First-principles data

With PBE+D3(BJ), we obtain for the bismuth oxide Bi2O3 in P-3m1 (remark: doubtful: it includes the strain energy of another functional's geometry) a relative energy vs. the P21/c polymorph of 0.49 meV per atom. With GGA-PBEsol, we obtain for a two-dimensional crystal of PbTl2GeTe2 (remark: doubtful) a vacuum work function of 5.22 eV.